First-principles data

Q: What does SevenNet-0 (machine-learned potential) give for L12 TaCo3 (Pm-3m) (remark: without LO-TO splitting)?
A: The highest phonon wavenumber at q = 0 (without LO–TO splitting) is 201 1/cm.

Task: estimate the PET-OMAD-S (machine-learned potential) result for beta-Si<sub>3</sub>N<sub>4</sub> (P6<sub>3</sub>/m) (-0.75% biaxial strain in the (10-10) plane).
Answer: E(ε) − E(0) 1.633 meV atom⁻¹ and average in-plane stress (σ<sub>xx</sub> + σ<sub>yy</sub>)/2 (tensile > 0) -3.379 GPa

Task: estimate the rev-vdW-DF2 result for Ru<sub>2</sub>Br<sub>3</sub>I<sub>3</sub> (Amm2) (-1.2% biaxial strain in the (100) plane).
Answer: DOS near E<sub>F</sub> (about ±0.2 eV) 0.774 states/eV per atom

Q: What does DFT (PBEsol) give for La<sub>2</sub>RuAlO<sub>6</sub> (I4/m)?
A: The V/N is 11.5 Å³/atom.

Task: estimate the DFT (PBEsol) result for TiC2O6 (C2) (remark: doubtful).
Answer: effective mass of electrons 3.95 m_e

Task: estimate the DFT (r2SCAN) result for elpasolite Cs2LiYCl6 (Fm-3m) (+2% uniaxial strain along [110], other dimensions held).
Answer: E(ε) − E(0) 1.397 meV atom⁻¹ and applied uniaxial stress (σ > 0 for tension) 0.745 GPa

Task: estimate the DFT (PBE) result for HfFe6Ga6 (Immm).
Answer: V/N 13.8 Å³/atom

Q: What does PET-MAD-S 1.6 (machine-learned potential) give for ZrMoCS (P3m1) (P3m1 order with 50% unlike pairs)?
A: The Voigt–Reuss–Hill shear modulus is 82.47 GPa, the E<sub>VRH</sub> is 213.5 GPa, the max. Γ phonon freq. (computed cell) is 598.1 1/cm and the ΔE relative to the P-6m2 ordered structure (100% unlike pairs) is -7.989 meV atom⁻¹.

Q: What does hybrid DFT (HSE06) give for a sheet of VSSe (on the lattice of MoSSe)?
A: The largest atomic spin magnetic moment is 1.215 μ_B.

Q: What does DFT (PBE) give for a two-dimensional crystal of MoWS<sub>4</sub> (+4.5% uniaxial strain in its plane, at right angles to a shortest lattice vector, other dimensions held)?
A: The electron affinity (EA) is 4.48 eV.

Q: What does DFT (PBEsol) give for monoclinic Zn4SeSTe2 (P2/m, #10)?
A: The density ρ is 6.586 g/cc, the average distance from each atom to its closest neighbor is 2.643 angstrom, the unit-cell parameter a is 6.547 angstrom, the unit-cell parameter b is 3.776 angstrom, the cell length c is 6.759 angstrom and the cell angle beta (conventional cell) is 108.7 deg.

Task: estimate the GLLB-SC result for GaAlP<sub>2</sub> (R3m) (+1.5% uniaxial strain along [1-100]).
Answer: harmonic mean of the directional hole effective masses 0.310 m_e

Task: estimate the hybrid DFT (HSE06) result for KScTi<sub>2</sub>O<sub>6</sub> (P4/mmm).
Answer: calculated E<sub>g</sub> 2.87 eV

Q: What does DFT (PBEsol) give for BaSnS<sub>2</sub> (P2<sub>1</sub>/c)?
A: The lowest optical phonon frequency at Γ (imaginary shown as negative) is 23.64 1/cm, the mean high-frequency relative permittivity is 7.783 and the polarization-averaged long-wavelength refractive index is 2.790.

Task: estimate the MACE-MPA-0 (machine-learned potential) result for MgPbGe<sub>2</sub>N<sub>4</sub> (Cm).
Answer: V/N 14.2 Å³/atom

Task: estimate the r2SCAN+rVV10 result for PbCdSSe (R3m) (-1.5% biaxial strain in the (0001) plane) (remark: doubtful).
Answer: effective mass of electrons 0.31 m_e

Task: estimate the DFT (PBE) result for Ta<sub>2</sub>Nb<sub>4</sub>C<sub>3</sub> (C2/m) (C2/m order with 44% unlike pairs).
Answer: DOS near E<sub>F</sub> (about ±0.2 eV) 0.342 states/eV per atom and ΔE relative to the C2/m ordered structure (50% unlike pairs) -0.235 meV atom⁻¹

Q: What does MACE-MPA-0 (machine-learned potential) give for Zn<sub>6</sub>S<sub>2</sub>Se<sub>3</sub>Te (P3m1) (+4.5% shear strain between [0001] and [1-100])?
A: The E(ε) − E(0) is 2.937 meV atom⁻¹ and the stress in shear is 0.892 GPa.

Task: estimate the DFT (LDA) result for SnS (P6<sub>3</sub>/mmc).
Answer: ΔH<sub>f</sub> -0.52 eV atom⁻¹
When SnS (Pnma) is measured, the formation enthalpy is -101.8 kJ/mol (298 K).

Q: What does DFT (r2SCAN) give for Ni<sub>2</sub>AuCuSn<sub>4</sub> (P2/m)?
A: The DOS near E<sub>F</sub> (about ±0.2 eV) is 0.419 states/eV per atom.

Task: estimate the rev-vdW-DF2 result for VTa2C3 (P-3m1).
Answer: DOS near E<sub>F</sub> (about ±0.2 eV) 0.421 states/eV per atom

Q: What does WC give for a two-dimensional crystal of B<sub>2</sub>PN (+3% biaxial strain in its plane)?
A: The lowest optical phonon frequency at Γ (imaginary shown as negative) is 159.7 1/cm.

Task: estimate the DFT (PBE) result for Sn<sub>4</sub>HfGe<sub>3</sub> (P3m1).
Answer: ΔH<sub>f</sub> 0.24 eV atom⁻¹

Q: What does PET-OMAD-S (machine-learned potential) give for Ta2Nb2V3N7 (C2/m) (+1.2% biaxial strain in the (001) plane)?
A: The E(ε) − E(0) is 2.772 meV atom⁻¹ and the average in-plane stress (σ<sub>xx</sub> + σ<sub>yy</sub>)/2 (tensile > 0) is 3.899 GPa.

Q: What does PBEsol+SOC give for a two-dimensional crystal of SnSSe (+2.4% uniaxial strain along a shortest lattice vector) (remark: doubtful)?
A: The valence band maximum below the vacuum level is 6.35 eV.

Task: estimate the rev-vdW-DF2 result for BiMnO<sub>3</sub> (R3c).
Answer: density ρ 8.488 g/cc, average distance from each atom to its closest neighbor 2.062 angstrom, unit-cell parameter a 5.561 angstrom, cell length c 13.67 angstrom and shortest distance between bismuth and a neighbouring atom 2.379 angstrom
In the lab, BiMnO3 (perovskite) shows a density of 8.43 g/cm³ (from unit-cell volume).

Task: estimate the DFT (PBEsol) result for Na<sub>2</sub>Be<sub>3</sub>S<sub>4</sub> (P-6m2) (+1.2% biaxial strain in the (0001) plane).
Answer: V/N 20.3 Å³/atom

Task: estimate the DFT (PBEsol) result for Ti<sub>2</sub>PSn (P6<sub>3</sub>/mmc).
Answer: density ρ 5.824 g/cc, average distance from each atom to its closest neighbor 2.509 angstrom, unit-cell parameter a 3.444 angstrom, cell length c 13.63 angstrom and mean distance between the phosphorus site and the 6 closest atoms 2.383 angstrom

Q: What does PBE+D3(BJ) give for Sn<sub>2</sub>PtS<sub>5</sub>Se (P3m1) (-1% uniaxial strain along [0001])?
A: The E(ε) − E(0) is 0.286 meV atom⁻¹ and the applied uniaxial stress (σ > 0 for tension) is -0.282 GPa.

Q: What does PW91 give for Cu<sub>2</sub>SSe (P3m1)?
A: The calculated E<sub>g</sub> is 0.00 eV.

Task: estimate the DFT (r2SCAN) result for KCoF<sub>3</sub> (P4/mmm) (at 6 GPa).
Answer: density ρ 4.164 g/cc, average distance from each atom to its closest neighbor 2.138 angstrom, minimum first-shell coordination distance d<sub>min</sub> of K 2.787 angstrom, longest K–neighbour distance in the first coordination sphere 2.800 angstrom and ΔV/V<sub>0</sub> -5.787 %
As measured, KCoF3 (cubic perovskite, Pm-3m) at ambient pressure has a density of 3.821 g/cm³ (298 K, X-ray density).

Task: estimate the SevenNet-0 (machine-learned potential) result for InAlO<sub>3</sub> (R3c) (+1.5% biaxial strain in the (0001) plane).
Answer: lowest optical phonon frequency at Γ (imaginary shown as negative) 133.6 1/cm